First-principles data

Ga4B3P7 [No. 8] (uniaxial strain ∥ [001]: +1.5%) was studied in GLLB-SC, where its conduction-band effective mass equals 0.33 m₀.
Within PBE+D3, K3Sb [Fm-3m] (at 2 GPa) is found to have a conduction-band effective mass of 0.15 m₀.
Within DFT-PBEsol, InGaAlN3 [Cm] is found to have a conduction-band effective mass of 0.16 m₀.
Within DFT-PBE, SnGeSi2O8 [No. 5] (ε_biax = -1.2% in the (100) plane) is found to have a conduction-band effective mass of 0.63 m₀.
NaLaHfSnO6 [No. 82] (uniaxial strain ∥ [110]: +0.8%) was studied in MS2, where its conduction-band effective mass equals 0.61 m₀.
Within GLLB-SC, Pd3P2S8 [No. 164] (uniaxially strained by +3% along [1-100], zero transverse strain) is found to have a conduction-band effective mass of 1.10 m₀.
HgZnS2 [No. 156] was studied in LDA (VWN) (remark: doubtful: the gap is so narrow that the bands may be inverted), where its conduction-band effective mass equals 0.05 m₀.
Within SCAN, BiFe2AlO6 [No. 146] (ε_biax = -0.8% in the (0001) plane) is found to have a conduction-band effective mass of 1.80 m₀.
Na2HgI4 [No. 82] was studied in MS2, where its conduction-band effective mass equals 0.57 m₀.
Within DFT (LDA), Al4Bi2AsSb [No. 111] is found to have a conduction-band effective mass of 0.04 m₀.
LiBiSn2O6 [No. 123] was studied in DFT-PBE, where its conduction-band effective mass equals 0.35 m₀.
W2MoO9 [No. 65] (uniaxial strain ∥ [010]: -1.2%) was studied in DFT-PBEsol (remark: doubtful: the gap is so narrow that the bands may be inverted), where its conduction-band effective mass equals 0.22 m₀.
Within DFT-PBE, CaCdF4 [No. 166] is found to have a conduction-band effective mass of 0.56 m₀.
Within GFN1-xTB (tight binding), beta-Si3N4 [No. 176] (sheared by +3% between the [1-100] and [11-20] axes) is found to have a conduction-band effective mass of 1.28 m₀. In the lab, Si3N4 (amorphous) shows an electron mass of 0.5 m_e (film, approximate value).
Within DFT-PBEsol, In2Ga2AlP5 [No. 160] (ε_biax = -2.4% in the (0001) plane) (remark: doubtful) is found to have a conduction-band effective mass of 0.11 m₀.
InGa2Al3P6 [No. 8] was studied in DFT-PBEsol (remark: doubtful), where its conduction-band effective mass equals 0.34 m₀.
Within DFT-PBE, HfZrO4 [No. 88] (uniaxial strain ∥ [001]: +1%) is found to have a conduction-band effective mass of 0.89 m₀.
wurtzite SnC [No. 186] (ε_biax = +0.75% in the (0001) plane) was studied in DFT-PBE, where its conduction-band effective mass equals 0.08 m₀.
Within DFT-PBE, Hg2ZnSe3 [No. 5] is found to have a conduction-band effective mass of 0.47 m₀.
K2Cu2SeTe [P4mm] was studied in DFT-r2SCAN, where its conduction-band effective mass equals 0.17 m₀.
Within DFT-r2SCAN, B2O3 [No. 167] (+3% (0001) biaxial strain, out-of-plane dimension fixed) is found to have a conduction-band effective mass of 0.62 m₀.
Pb2SeTe [Pm] was studied in MS2 (remark: doubtful), where its conduction-band effective mass equals 0.13 m₀.
WCrO6 [No. 11] (+3% (001) biaxial strain, out-of-plane dimension fixed) was studied in DFT (LDA), where its conduction-band effective mass equals 1.47 m₀.
W3MoS12 [No. 75] was studied in DFT-PBEsol, where its conduction-band effective mass equals 0.39 m₀.